Calculated properties

We ran PET-MAD-S 1.6+D3(BJ) (machine-learned potential) on ordered Ga0.5Al0.5P0.5As0.5 (space group R3m) (-3% uniaxial strain along [0001]) and found that its softest optical mode frequency at q = 0 (negative if unstable) is 69.31 cm⁻¹.

When chalcopyrite CdGeAs2 (-1.5% uniaxial strain along [110]) is calculated with B1WC, the theoretical band gap is 0.5 eV. Experiment gives unstrained CdGeAs2 (I-42d) a band gap of 0.53 eV.